Simulation summary

Task: estimate the r²SCAN with spin–orbit coupling result for ordered HgSn0.5Si0.5As2 in I-4, tetragonal (remark: The undoped crystal's own electrons and holes change the coefficient by 10 μV/K or more up to 10¹⁹ per cm³ at 300 K, up to 10²⁰ at 600 K and up to 10²⁰ at 900 K, and the second set's often at heavier doping and lower temperature too. Those values, of which some even have their sign reversed, hang on the gap, and on giving electrons and holes the same relaxation time. r2SCAN usually makes a gap too narrow).
Answer: 300 K intrinsic carrier concentration 1.1e+18 per cm³, 600 K intrinsic carrier concentration 3.9e+18 per cm³ and 900 K intrinsic carrier concentration 9.1e+18 per cm³

Task: estimate the HSE06 with spin–orbit coupling result for MgCaBaP2 in Cmc21, orthorhombic.
Answer: 900 K intrinsic carrier concentration 1e+16 per cm³

Task: estimate the HSE06 with spin–orbit coupling result for ZnHg2Se3 in Cc, monoclinic.
Answer: 300 K intrinsic carrier concentration 2.1e+14 per cm³, 600 K intrinsic carrier concentration 7.3e+16 per cm³ and 900 K intrinsic carrier concentration 7.1e+17 per cm³

Task: estimate the r²SCAN with spin–orbit coupling result for Ag2CrO4 in Fd-3m (remark: The undoped crystal's own electrons and holes change the coefficient by 10 μV/K or more up to 10¹⁸ per cm³ at 900 K, and the second set's often at heavier doping and lower temperature too. Those values hang on the gap, and on giving electrons and holes the same relaxation time. r2SCAN usually makes a gap too narrow. HSE06 gives these bands a gap of 2.42 eV).
Answer: 900 K intrinsic carrier concentration 1.4e+17 per cm³

Task: estimate the HSE06 with spin–orbit coupling result for Ca2AgScTe4 in P2/m.
Answer: 600 K intrinsic carrier concentration 2.8e+16 per cm³ and 900 K intrinsic carrier concentration 7.1e+17 per cm³

Q: What does DFT-HSE06 give for IrNdSi3 in I4mm, tetragonal?
A: The 300 K intrinsic carrier concentration is 3.4e+21 per cm³, the 600 K intrinsic carrier concentration is 3.4e+21 per cm³ and the 900 K intrinsic carrier concentration is 3.4e+21 per cm³.

Q: What does HSE06 with spin–orbit coupling give for NbSiSb in P4/nmm, tetragonal?
A: The 300 K intrinsic carrier concentration is 6.8e+20 per cm³, the 600 K intrinsic carrier concentration is 7.2e+20 per cm³ and the 900 K intrinsic carrier concentration is 7.9e+20 per cm³.

Q: What does HSE06 with spin–orbit coupling give for Tl2HgGeTe4 in I-42m?
A: The 300 K intrinsic carrier concentration is 1.6e+16 per cm³, the 600 K intrinsic carrier concentration is 1.1e+18 per cm³ and the 900 K intrinsic carrier concentration is 6.7e+18 per cm³.

Task: estimate the r²SCAN with spin–orbit coupling result for ScBaSe2F in P4/mmm, tetragonal.
Answer: 600 K intrinsic carrier concentration 1.3e+14 per cm³ and 900 K intrinsic carrier concentration 1.8e+16 per cm³

Q: What does r²SCAN with spin–orbit coupling give for SrSnOTe in Pnma?
A: The 600 K intrinsic carrier concentration is 6e+14 per cm³ and the 900 K intrinsic carrier concentration is 6.4e+16 per cm³.

Q: What does HSE06 with spin–orbit coupling give for ScBiAg2Se4 in P2/m, monoclinic?
A: The 600 K intrinsic carrier concentration is 1.7e+16 per cm³ and the 900 K intrinsic carrier concentration is 4.9e+17 per cm³.

Task: estimate the HSE06 with spin–orbit coupling result for rucklidgeite (Bi2PbTe4).
Answer: 300 K intrinsic carrier concentration 7.4e+17 per cm³, 600 K intrinsic carrier concentration 6.9e+18 per cm³ and 900 K intrinsic carrier concentration 2.2e+19 per cm³

Task: estimate the r²SCAN with spin–orbit coupling result for FeGeS in P21/c, monoclinic (remark: The undoped crystal's own electrons and holes change the coefficient by 10 μV/K or more up to 10¹⁹ per cm³ at 600 K and up to 10²⁰ at 900 K, and the second set's often at heavier doping and lower temperature too. Those values, of which some even have their sign reversed, hang on the gap, and on giving electrons and holes the same relaxation time. r2SCAN usually makes a gap too narrow).
Answer: 300 K intrinsic carrier concentration 9.2e+15 per cm³, 600 K intrinsic carrier concentration 4.9e+18 per cm³ and 900 K intrinsic carrier concentration 5.5e+19 per cm³

Task: estimate the HSE06 with spin–orbit coupling result for SiTe (silicon monotelluride) in Cmc21, orthorhombic.
Answer: 600 K intrinsic carrier concentration 1.1e+16 per cm³ and 900 K intrinsic carrier concentration 4.1e+17 per cm³

Task: estimate the r²SCAN with spin–orbit coupling result for AlY3C3 in Pmma, orthorhombic (remark: The undoped crystal's own electrons and holes change the coefficient by 10 μV/K or more up to 10²¹ per cm³ at 300 K, up to 10²¹ at 600 K and up to 10²¹ at 900 K, and the second set's often at heavier doping and lower temperature too. Those values, of which some even have their sign reversed, hang on the overlap, and on giving electrons and holes the same relaxation time. r2SCAN can close a real gap. HSE06 gives these bands no gap).
Answer: 300 K intrinsic carrier concentration 3.2e+21 per cm³, 600 K intrinsic carrier concentration 3.2e+21 per cm³ and 900 K intrinsic carrier concentration 3.3e+21 per cm³

Q: What does HSE06 with spin–orbit coupling give for Cd2HgSe3 in Cc, monoclinic?
A: The 600 K intrinsic carrier concentration is 4.2e+15 per cm³ and the 900 K intrinsic carrier concentration is 1.2e+17 per cm³.

Task: estimate the r²SCAN with spin–orbit coupling result for Ce(AsO4)F in Pnma.
Answer: 900 K intrinsic carrier concentration 6.9e+16 per cm³

Q: What does DFT-HSE06 give for Bi2PrLi3 in P-3m1, trigonal?
A: The 300 K intrinsic carrier concentration is 1.2e+19 per cm³, the 600 K intrinsic carrier concentration is 2.8e+19 per cm³ and the 900 K intrinsic carrier concentration is 5.2e+19 per cm³.

Q: What does r²SCAN with spin–orbit coupling give for PtN2 (platinum pernitride) in Pa-3, cubic?
A: The 900 K intrinsic carrier concentration is 1.4e+16 per cm³.

Q: What does HSE06 with spin–orbit coupling give for OsGe2 (osmium digermanide) in C2/m, monoclinic?
A: The 300 K intrinsic carrier concentration is 5.1e+17 per cm³, the 600 K intrinsic carrier concentration is 1.2e+19 per cm³ and the 900 K intrinsic carrier concentration is 4.7e+19 per cm³.

Q: What does HSE06 with spin–orbit coupling give for AuIn5S8 in F-43m?
A: The 600 K intrinsic carrier concentration is 3e+17 per cm³ and the 900 K intrinsic carrier concentration is 3e+18 per cm³.

Q: What does r²SCAN with spin–orbit coupling give for BeCd3Te4 in I-42m, tetragonal?
A: The 900 K intrinsic carrier concentration is 2.2e+15 per cm³.

Q: What does r²SCAN with spin–orbit coupling give for ordered In0.5Ga0.5S in I4/mcm, tetragonal (remark: The undoped crystal's own electrons and holes change the coefficient by 10 μV/K or more up to 10²⁰ per cm³ at 300 K, up to 10²⁰ at 600 K and up to 10²⁰ at 900 K, and the second set's often at heavier doping and lower temperature too. Those values, of which some even have their sign reversed, hang on the overlap, and on giving electrons and holes the same relaxation time. r2SCAN can close a real gap. HSE06 gives these bands no gap)?
A: The 300 K intrinsic carrier concentration is 3.5e+19 per cm³, the 600 K intrinsic carrier concentration is 5e+19 per cm³ and the 900 K intrinsic carrier concentration is 7.2e+19 per cm³.

Q: What does HSE06 with spin–orbit coupling give for IrSF in P3m1, trigonal?
A: The 900 K intrinsic carrier concentration is 2e+15 per cm³.

Q: What does r²SCAN with spin–orbit coupling give for 4H-zinc selenide?
A: The 900 K intrinsic carrier concentration is 3.4e+14 per cm³.

Q: What does r²SCAN with spin–orbit coupling give for AgBO2 (silver metaborate) in Cc, monoclinic?
A: The 900 K intrinsic carrier concentration is 4e+15 per cm³.

Q: What does HSE06 with spin–orbit coupling give for antiperovskite Sr3GeO in Pnma, orthorhombic?
A: The 600 K intrinsic carrier concentration is 2.2e+16 per cm³ and the 900 K intrinsic carrier concentration is 5.1e+17 per cm³.

Q: What does HSE06 with spin–orbit coupling give for ordered CdGeAs1.5P0.5 in C2, monoclinic?
A: The 600 K intrinsic carrier concentration is 1.5e+15 per cm³ and the 900 K intrinsic carrier concentration is 5.3e+16 per cm³.

Q: What does r²SCAN with spin–orbit coupling give for Ba2LaSnS5 in Cmc21 (remark: The undoped crystal's own electrons and holes change the coefficient by 10 μV/K or more up to 10²¹ per cm³ at 300 K, up to 10²¹ at 600 K and up to 10²¹ at 900 K, and the second set's often at heavier doping and lower temperature too. Those values, of which some even have their sign reversed, hang on the overlap, and on giving electrons and holes the same relaxation time. r2SCAN can close a real gap. HSE06 gives these bands no gap)?
A: The 300 K intrinsic carrier concentration is 1.9e+21 per cm³, the 600 K intrinsic carrier concentration is 1.9e+21 per cm³ and the 900 K intrinsic carrier concentration is 1.9e+21 per cm³.

Task: estimate the r²SCAN with spin–orbit coupling result for PdNa2P2O7 in C2/c, monoclinic (remark: The holes are so heavy that they may hop rather than move in bands, which the calculation assumes).
Answer: 900 K intrinsic carrier concentration 1e+16 per cm³

Q: What does HSE06 with spin–orbit coupling give for Al2Ru3Si3 in P-1, triclinic?
A: The 300 K intrinsic carrier concentration is 1.1e+14 per cm³, the 600 K intrinsic carrier concentration is 1.9e+17 per cm³ and the 900 K intrinsic carrier concentration is 3.5e+18 per cm³.

Q: What does r²SCAN with spin–orbit coupling give for AuLuSi in P-6m2, hexagonal (remark: The undoped crystal's own electrons and holes change the coefficient by 10 μV/K or more up to 10²⁰ per cm³ at 300 K, up to 10²⁰ at 600 K and up to 10²¹ at 900 K, and the second set's often at heavier doping and lower temperature too. Those values, of which some even have their sign reversed, hang on the overlap, and on giving electrons and holes the same relaxation time. r2SCAN can close a real gap. HSE06 gives these bands no gap)?
A: The 300 K intrinsic carrier concentration is 5e+20 per cm³, the 600 K intrinsic carrier concentration is 5.4e+20 per cm³ and the 900 K intrinsic carrier concentration is 6.1e+20 per cm³.